| compound | symmetry | case | functional | remark | result | experiment |
|---|---|---|---|---|---|---|
| In4As3Sb | Pmm2 | - | PET-MAD-S 1.6 (machine-learned potential) | - | lowest zone-centre optic mode frequency (negative when imaginary) 44.18 cm^-1 | - |
| Mn3ZnC | Pm-3m | -1.2% biaxial strain in the (110) plane | PBEsol | - | lowest zone-centre optic mode frequency (negative when imaginary) 173.5 cm^-1 | - |
| YPt | P6_3/mmc | - | MACE-MPA-0 (machine-learned potential) | - | lowest zone-centre optic mode frequency (negative when imaginary) 86.85 cm^-1 | - |
| Ca3Mg | Pm-3m | - | HISS | - | lowest zone-centre optic mode frequency (negative when imaginary) 122.2 cm^-1 | - |
| C15b MgYNi4 | - | - | PBEsol | - | lowest zone-centre optic mode frequency (negative when imaginary) 147.1 cm^-1 | - |
| Mg4S2SeTe | Cm | - | r2SCAN | - | lowest zone-centre optic mode frequency (negative when imaginary) 53.36 cm^-1; mean clamped-ion dielectric constant 4.258; long-wavelength index of refraction (isotropic average) 2.063 | - |
| CrB-type ScGa | - | - | PBEsol | - | lowest zone-centre optic mode frequency (negative when imaginary) 106.1 cm^-1; total EPC strength λ 0.335; mean free path le of conduction electrons at 300 K 4.526 nm | - |
| RuTaO4 | I4_1md | - | SevenNet-l3i5 (machine-learned potential) | - | lowest zone-centre optic mode frequency (negative when imaginary) 105.3 cm^-1 | - |
| W4CuGa | I422 | - | PBEsol | - | lowest zone-centre optic mode frequency (negative when imaginary) 70.84 cm^-1 | - |
| SrAuCuSi2 | I-4m2 | -1.6% uniaxial strain along [001] | HSE06 | - | lowest zone-centre optic mode frequency (negative when imaginary) 70.12 cm^-1 | - |
| cubic ZnTe | - | +1.5% shear strain between [110] and [001] | PBEsol | - | lowest zone-centre optic mode frequency (negative when imaginary) 180.7 cm^-1; κl,avg (300 K) 22.86 W/(m K); direction-averaged lattice contribution to the thermal conductivity at 300 K with every element isotopically pure 24.18 W/(m K) | unstrained ZnTe (F-43m): thermal conductivity = 0.18 W/(cm K) (300 K, lattice part) |
| CaTiCu2 | P4/mmm | - | MACE-MPA-0 (machine-learned potential) | - | lowest zone-centre optic mode frequency (negative when imaginary) 101.7 cm^-1 | - |
| GaAlS2Se | Cm | -0.5% biaxial strain in the (100) plane | r2SCAN | - | lowest zone-centre optic mode frequency (negative when imaginary) 91.72 cm^-1; mean clamped-ion dielectric constant 5.308; long-wavelength index of refraction (isotropic average) 2.304 | - |
| Ge4STe3 | C2/m | - | PBEsol | - | lowest zone-centre optic mode frequency (negative when imaginary) -102.8 cm^-1 | - |
| AlSCl | P3m1 | +1% uniaxial strain along [1-100] | r²SCAN+D3(BJ) | - | lowest zone-centre optic mode frequency (negative when imaginary) 79.02 cm^-1 | - |
| Ga2Al5P4Sb3 | R3m | +4.5% biaxial strain in the (11-20) plane | PBEsol | - | lowest zone-centre optic mode frequency (negative when imaginary) 33.65 cm^-1 | - |
| F | R-3m | - | r²SCAN+D3(BJ) | - | lowest zone-centre optic mode frequency (negative when imaginary) 16.15 cm^-1 | - |
| Ti3AuRh2 | P4/mmm | - | HSE06 | doubtful | lowest zone-centre optic mode frequency (negative when imaginary) 63.61 cm^-1 | - |
| Rb2PdS2 | Immm | - | r²SCAN+D3(BJ) | - | lowest zone-centre optic mode frequency (negative when imaginary) 62.18 cm^-1; mean clamped-ion dielectric constant 5.141; long-wavelength index of refraction (isotropic average) 2.267 | - |
| InGa2As3 | P63mc | - | r2SCAN | - | lowest zone-centre optic mode frequency (negative when imaginary) 32.88 cm^-1; κl,avg (300 K) 18.58 W/(m K); κph(300 K) perpendicular to the c axis 20.91 W/(m K); direction-averaged lattice contribution to the thermal conductivity at 300 K with every element isotopically pure 18.80 W/(m K) | - |
| AuPd | I4_1/amd | - | PBEsol | - | lowest zone-centre optic mode frequency (negative when imaginary) 115.0 cm^-1 | - |
| TiMnRhGe | F-43m | +1.6% biaxial strain in the (001) plane, other dimensions held | HSE06 | - | lowest zone-centre optic mode frequency (negative when imaginary) 204.5 cm^-1 | - |
| K2HgSnSe4 | I-42m | +1.5% biaxial strain in the (001) plane | r2SCAN | - | lowest zone-centre optic mode frequency (negative when imaginary) 35.21 cm^-1 | - |
| Ti2Ni3Al | P4/mmm | - | r2SCAN | - | lowest zone-centre optic mode frequency (negative when imaginary) 17.62 cm^-1 | - |